Simulation summary

| Compound | Space group | Theory | Result |
|---|---|---|---|
| tetragonal AgCo$_{2}$Sc | P4/mmm | DFT (PBEsol) | density of states within about 0.4 eV of the Fermi level 0.985 states/eV per atom; spin polarisation near the Fermi level -78.42 %; highest zone-centre vibration of the computed cell 289.0 cm⁻¹; largest spin moment on one atom 1.037 μB |
| orthorhombic In$_{2}$AgCu$_{3}$Au$_{2}$ | C222 | DFT (PBEsol) | density 12.11 g/cm³; mean distance to the nearest neighbour 2.773 Å; lattice constant a 5.612 Å; lattice constant b 7.990 Å; lattice constant c 5.637 Å; mean distance from the Cu site to its 12 nearest neighbours 2.813 Å |
| CsScMnCl6 | P312 | DFT (PBEsol) | lowest optical phonon at the zone centre (negative if imaginary) 46.02 cm⁻¹ |
| tetragonal Zn$_{2}$MgSSe$_{2}$ | I-4m2 | BEEF-vdW | energy of formation -0.9 eV/atom |
| Y2LuF3Br6 | C2/m | r2SCAN+D3(BJ) | density 4.374 g/cm³; mean distance to the nearest neighbour 2.453 Å; lattice constant a 5.907 Å; lattice constant b 12.92 Å; lattice constant c 9.191 Å; β of the conventional cell 105.7 ° |
| CdHg2ZnTe4 | Amm2 | Stillinger-Weber (force field) | volume 32 Å³/atom |
| monoclinic Ca$_{5}$Sr$_{3}$N$_{4}$Se | Cm | DFT (PBEsol) | energy of formation -0.9 eV/atom |
| tetragonal PdWSi$_{2}$ | P4/mmm | PBEsol+SOC | density of states within about 0.2 eV of the Fermi level 0.488 states/eV per atom; mean Fermi velocity 3.961 10⁵ m/s |